Crystal  Symmetry  System  Method  Electron effective mass m* [m_0]
C16H12N2O8PtS4  P-1  P = 6 GPa  HISS+SOC  0.97